Computed values

## cubic Y4PdGa12 [Im-3m], r2SCAN structure
LAK results
mean Fermi velocity: 6.99 ×10⁵ m/s